{"compound": "AlN", "space_group": "P6_3mc", "system": "threading edge dislocation (TED), Burgers vector 1/3⟨11-20⟩, line along [0001], glide plane (1-100), core structure: open 10 ring, dipole array with cores 18 Å apart", "method": "dielectric-dependent r2SCAN hybrid on r2SCAN geometries", "remark": "the same calculation in HSE06 missed its lab check", "highest occupied level relative to the bulk VBM (bulk band gap 6.64 eV) [eV]": 1.64, "lowest unoccupied level relative to the bulk VBM (bulk band gap 6.64 eV) [eV]": 4.71}